DFT results

With HSE06 on r2SCAN geometries, we obtain for an O atom (bonded to 4 In; 3.23 Å from the defect) at interstitial H (charge -1; as a hydroxyl; nearest metals In at 2.6 Å, In at 2.7 Å, In at 2.8 Å, In at 2.9 Å and In at 3.0 Å) in amorphous form of In$_{2}$O$_{3}$ (remark: such values missed their lab check; a learned potential made the glass; metals trap two of the electrons, and in HSE06 such forms are almost never as stable as charge +1; includes a lasting rearrangement of the glass) a C_Q (e²qQ/h) of ¹⁷O of 3.77 MHz. With HSE06 on r2SCAN geometries, we obtain for an O atom (bonded to 1 In and 2 Ga; 2.82 Å from the defect) at interstitial H (charge -1; as H on metal; nearest metals Zn at 1.8 Å, In at 1.9 Å, Ga at 2.7 Å, In at 3.2 Å and Ga at 3.2 Å) in amorphous indium gallium zinc oxide with an atomic ratio of In:Ga:Zn = 1:3:2 (remark: such values missed their lab check; a learned potential made the glass; usually not the lowest form at this charge) a C_Q (e²qQ/h) of ¹⁷O of -5.47 MHz. Calculations on an O atom (bonded to 2 In and 1 Ga; 2.96 Å from the defect) at interstitial H (charge +1; as a hydroxyl; nearest metals Zn at 2.2 Å, In at 2.5 Å, In at 2.6 Å, In at 2.7 Å and In at 2.9 Å) in amorphous indium gallium zinc oxide with an atomic ratio of In:Ga:Zn = 10:1:1 with HSE06 on r2SCAN geometries (remark: such values missed their lab check; a learned potential made the glass) yield a C_Q (e²qQ/h) of ¹⁷O of 4.02 MHz. Calculations on an O atom (bonded to 2 In, 1 Ga and 1 Zn; 2.89 Å from the defect) at interstitial H (charge -1; as H on metal; nearest metals Zn at 1.6 Å, In at 2.3 Å, In at 2.6 Å, Ga at 3.4 Å and In at 3.6 Å) in amorphous In-Ga-Zn oxide (In:Ga:Zn = 2:2:1) with HSE06 on r2SCAN geometries (remark: such values missed their lab check; a learned potential made the glass; usually not the lowest form at this charge; the sign means little, as η is near 1) yield a C_Q (e²qQ/h) of ¹⁷O of 1.87 MHz. With LAK on r2SCAN geometries, we obtain for an O atom (bonded to 3 Zn at 1.81 to 1.89 Å) in a-GaZnO (Ga:Zn = 1:2) (no defects, quench #1) (remark: such values missed their lab check; a learned potential made the glass) a C_Q (e²qQ/h) of ¹⁷O of 2.55 MHz. Calculations on an O atom (bonded to 1 In and 2 Zn; 3.52 Å from the defect) at an O vacancy (charge +2; the missing O was bonded to 1 In, 1 Ga and 1 Zn; nearest metals In at 2.4 Å, Zn at 2.5 Å, Ga at 3.0 Å, Ga at 3.4 Å and Zn at 3.8 Å) in low-density a-InGaZnO$_{4}$ (ρ = 4.75 g/cm³) with HSE06 on r2SCAN geometries (remark: such values missed their lab check; a learned potential made the glass; includes a lasting rearrangement of the glass) yield a C_Q (e²qQ/h) of ¹⁷O of 5.50 MHz. Calculations on an O atom (bonded to 1 In and 3 Zn; 3.93 Å from the defect) at an O vacancy (charge +2; the missing O was bonded to 4 In; nearest metals In at 2.2 Å, In at 2.4 Å, In at 2.4 Å, In at 2.4 Å and Zn at 3.6 Å) in amorphous In-Ga-Zn oxide (In:Ga:Zn = 5:1:3) with HSE06 on r2SCAN geometries (remark: such values missed their lab check; a learned potential made the glass; the sign means little, as η is near 1) yield a C_Q (e²qQ/h) of ¹⁷O of 2.16 MHz. Calculations on an O atom (bonded to 3 In; 3.04 Å from the defect) at an O vacancy (charge +2; the missing O was bonded to 3 In; nearest metals In at 2.2 Å, In at 2.5 Å, Ga at 2.7 Å, Zn at 2.7 Å and Zn at 2.8 Å) in amorphous In-Ga-Zn oxide (In:Ga:Zn = 2:1:1) with r²SCAN (remark: such values missed their lab check; a learned potential made the glass; includes a lasting rearrangement of the glass) yield a C_Q (e²qQ/h) of ¹⁷O of 4.30 MHz and an electric field gradient asymmetry parameter of 0.53. With HSE06 on r2SCAN geometries, we obtain for an O atom (bonded to 2 In and 1 Ga; 2.74 Å from the defect) at an O vacancy holding one H (charge +1; as H on metal; the missing O was bonded to 3 In and 1 Ga; nearest metals Ga at 2.0 Å, In at 2.3 Å, In at 2.4 Å, In at 2.5 Å and In at 2.9 Å) in amorphous In-Ga-Zn oxide (In:Ga:Zn = 3:1:1) (remark: such values missed their lab check; a learned potential made the glass) a C_Q (e²qQ/h) of ¹⁷O of 3.87 MHz. With r²SCAN, we obtain for an O atom (bonded to 1 Ga and 2 Zn; 3.26 Å from the defect) at an O vacancy (charge 0; the missing O was bonded to 1 Ga and 2 Zn; nearest metals Ga at 1.6 Å, Zn at 1.6 Å, Zn at 1.7 Å, Zn at 3.2 Å and Ga at 3.3 Å) in a-GaZnO (Ga:Zn = 1:5) (remark: such values missed their lab check; a learned potential made the glass; the sign means little, as η is near 1) a C_Q (e²qQ/h) of ¹⁷O of 4.76 MHz and an electric field gradient asymmetry parameter of 0.95. Calculations on an O atom (bonded to 2 In and 2 Zn at 2.00 to 2.25 Å) in amorphous In-Zn oxide (In:Zn = 1:1) (defect-free, quenched sample 4) with r2SCAN with semicore states (remark: such values missed their lab check; a learned potential made the glass) yield a C_Q (e²qQ/h) of ¹⁷O of -1.08 MHz. Calculations on an O atom (bonded to 3 Ga; 2.82 Å from the defect) at an O vacancy holding one H (charge -1; as H on metal; the missing O was bonded to 2 Ga and 2 Zn; nearest metals Ga at 1.4 Å, Ga at 1.7 Å, Ga at 2.1 Å, Ga at 3.0 Å and Ga at 3.6 Å) in a-GaZnO (Ga:Zn = 5:1) with r²SCAN (remark: such values missed their lab check; a learned potential made the glass; metals trap two of the electrons, and in HSE06 such forms are almost never as stable as charge +1) yield a C_Q (e²qQ/h) of ¹⁷O of 6.42 MHz and an electric field gradient asymmetry parameter of 0.76. With r²SCAN, we obtain for an O atom (bonded to 3 In; to 4 In without the defect; 2.80 Å from the defect) at an O vacancy (charge +2; the missing O was bonded to 4 In; nearest metals In at 2.2 Å, In at 2.5 Å, In at 2.6 Å, In at 2.6 Å and Zn at 2.9 Å) in a-InZnO (In:Zn = 1:3) (remark: such values missed their lab check; a learned potential made the glass) a C_Q (e²qQ/h) of ¹⁷O of -3.43 MHz and an electric field gradient asymmetry parameter of 0.89. Calculations on an O atom (neighbours Zn at 2.04 Å (which has 4 O), In at 2.16 Å (5 O), In at 2.25 Å (5 O), In at 2.27 Å (6 O); 2.88 Å from the defect) at an O vacancy (charge 0; the missing O was bonded to 2 In and 2 Ga; nearest metals Ga at 1.5 Å, Ga at 1.9 Å, In at 2.4 Å, In at 2.5 Å and Zn at 3.5 Å) in amorphous indium gallium zinc oxide with an atomic ratio of In:Ga:Zn = 4:2:3 with LAK on r2SCAN geometries (remark: such values missed their lab check; a learned potential made the glass; it may ionize in a larger cell) yield a C_Q (e²qQ/h) of ¹⁷O of -1.94 MHz and an electric field gradient asymmetry parameter of 0.39. With r²SCAN, we obtain for an O atom (bonded to 2 Ga and 2 Zn; 3.07 Å from the defect) at an O vacancy (charge 0; the missing O was bonded to 1 Ga and 3 Zn; nearest metals Ga at 1.6 Å, Zn at 1.8 Å, Zn at 2.5 Å, Zn at 2.7 Å and Ga at 3.6 Å) in a-GaZnO (Ga:Zn = 1:1) (remark: such values missed their lab check; a learned potential made the glass) a C_Q (e²qQ/h) of ¹⁷O of 3.45 MHz and an electric field gradient asymmetry parameter of 0.30. With HSE06 on r2SCAN geometries, we obtain for an O atom (bonded to 3 In; 2.75 Å from the defect) at an O vacancy holding two H (charge 0; as two H on metals; the missing O was bonded to 3 In and 1 Ga; nearest metals Ga at 1.9 Å, In at 2.3 Å, In at 2.6 Å, In at 2.6 Å and Ga at 3.3 Å) in amorphous In-Ga-Zn oxide (In:Ga:Zn = 2:1:2) (remark: such values missed their lab check; a learned potential made the glass) a C_Q (e²qQ/h) of ¹⁷O of 6.02 MHz. Calculations on an O atom (bonded to 3 In; 2.69 Å from the defect) at an O vacancy holding one H (charge +1; as H on metal; the missing O was bonded to 2 In and 1 Ga; nearest metals In at 2.0 Å, In at 2.2 Å, Ga at 2.9 Å, In at 3.3 Å and In at 3.9 Å) in amorphous In-Ga-Zn oxide (In:Ga:Zn = 4:1:1) with LAK on r2SCAN geometries (remark: such values missed their lab check; a learned potential made the glass; includes a lasting rearrangement of the glass) yield a C_Q (e²qQ/h) of ¹⁷O of 3.13 MHz. Calculations on an O atom (bonded to 3 Ga at 1.80 to 2.02 Å) in amorphous form of Ga$_{2}$O$_{3}$ (no defects, quench #3) with r²SCAN (remark: such values missed their lab check; a learned potential made the glass) yield a C_Q (e²qQ/h) of ¹⁷O of 5.12 MHz and an electric field gradient asymmetry parameter of 0.51. With r²SCAN, we obtain for an O atom (bonded to 1 In and 3 Zn; 3.32 Å from the defect) at interstitial H (charge -1; as a hydroxyl; nearest metals Zn at 2.3 Å, In at 2.6 Å, Ga at 2.7 Å, In at 2.8 Å and Ga at 2.8 Å) in amorphous In-Ga-Zn oxide (In:Ga:Zn = 1:1:4) (remark: such values missed their lab check; a learned potential made the glass; it may ionize in a larger cell; metals trap two of the electrons, and in HSE06 such forms are almost never as stable as charge +1) a C_Q (e²qQ/h) of ¹⁷O of -2.75 MHz and an electric field gradient asymmetry parameter of 0.34. Calculations on an O atom (bonded to 3 In and 1 Ga; 3.28 Å from the defect) at an O vacancy holding one H (charge -1; as H on metal; the missing O was bonded to 2 In and 1 Ga; nearest metals In at 1.4 Å, In at 1.9 Å, Ga at 2.2 Å, In at 3.4 Å and In at 3.4 Å) in a-InGaO (In:Ga = 2:1) with r²SCAN (remark: such values missed their lab check; a learned potential made the glass; metals trap two of the electrons, and in HSE06 such forms are almost never as stable as charge +1) yield a C_Q (e²qQ/h) of ¹⁷O of 2.54 MHz and an electric field gradient asymmetry parameter of 0.80. With r²SCAN, we obtain for an O atom (bonded to 1 In, 1 Ga and 1 Zn; 2.91 Å from the defect) at interstitial H (charge -1; as H on metal; nearest metals Zn at 1.7 Å, In at 2.0 Å, Zn at 3.0 Å, In at 3.0 Å and Zn at 3.5 Å) in amorphous In-Ga-Zn oxide (In:Ga:Zn = 2:1:3) (remark: such values missed their lab check; a learned potential made the glass; usually not the lowest form at this charge) a C_Q (e²qQ/h) of ¹⁷O of 4.72 MHz and an electric field gradient asymmetry parameter of 0.75. Calculations on an O atom (bonded to 1 In and 2 Ga; 3.52 Å from the defect) at an O vacancy holding one H (charge -1; as H on metal; the missing O was bonded to 3 Ga; nearest metals Ga at 1.9 Å, Ga at 2.0 Å, Ga at 2.6 Å, Ga at 3.2 Å and Ga at 3.4 Å) in a-InGaO (In:Ga = 1:5) with r²SCAN (remark: such values missed their lab check; a learned potential made the glass; metals trap two of the electrons, and in HSE06 such forms are almost never as stable as charge +1; the sign means little, as η is near 1) yield a C_Q (e²qQ/h) of ¹⁷O of 4.59 MHz and an electric field gradient asymmetry parameter of 0.98. With HSE06 on r2SCAN geometries, we obtain for an O atom (bonded to 2 In and 1 Ga; 3.49 Å from the defect) at interstitial H (charge -1; as H on metal; nearest metals Ga at 1.7 Å, In at 1.9 Å, Zn at 2.2 Å, Ga at 3.0 Å and In at 3.4 Å) in amorphous indium gallium zinc oxide with an atomic ratio of In:Ga:Zn = 3:1:2 (remark: such values missed their lab check; a learned potential made the glass; the structure isn't a minimum in HSE06; usually not the lowest form at this charge) a C_Q (e²qQ/h) of ¹⁷O of 5.09 MHz. Calculations on an O atom (bonded to 1 Ga and 3 Zn; to 1 Ga and 2 Zn without the defect; 2.42 Å from the defect) at interstitial H (charge -1; as H on metal; nearest metals Zn at 1.7 Å, Zn at 1.8 Å, Ga at 2.2 Å, Zn at 2.9 Å and Zn at 3.1 Å) in amorphous indium gallium zinc oxide with an atomic ratio of In:Ga:Zn = 1:1:2 with LAK on r2SCAN geometries (remark: such values missed their lab check; a learned potential made the glass; usually not the lowest form at this charge; includes a lasting rearrangement of the glass) yield a C_Q (e²qQ/h) of ¹⁷O of 2.10 MHz.